Simulation summary

At the r²SCAN+rVV10 level, an S vacancy with added H near the interface of amorphous Al2O3 on monolayer MoS2 (1.5 Å into the monolayer MoS2 from interface 1) (remark: one site in one model; the same calculation in HSE06 missed its lab check) shows a (0/-1) charge transition level above the VBM of monolayer MoS₂ of 1.16 eV.
According to r²SCAN+rVV10, an O vacancy near the interface of amorphous HfO₂ on single-layer MoS₂ (distance to interface 2 = 4.3 Å, in a-HfO₂, Hf coordination number 4) (remark: one site in one model; one charge is only metastable; includes a wider rearrangement of the stack; not converged with the cell's size; a lower structure may be missing; the same calculation in HSE06 missed its lab check) has a (+2/+1) charge transition level above the VBM of monolayer MoS₂ of 3.16 eV.